First-principles data

compound, case, functional, remark, ground-state QTAIM charge of Zn [e], Bader charge of Zn with the core hole (hole charge included) [e]
bare wurtzite ZnO(10-10) surface, "surface Zn atom (bonded to 3 O, and to F of the adsorbate; 0.1 Å above the adsorbate-free surface's top heavy atom; Zn-O 1.96 to 2.09 Å, Zn-adsorbate F 1.90 Å) beside reacted NF3 (split into FN (on O) and 2 × F (on Zn)), surface coverage 0.75 nm⁻²", r2SCAN on r2SCAN+rVV10 geometries, other products may be lower, 1.34, 1.91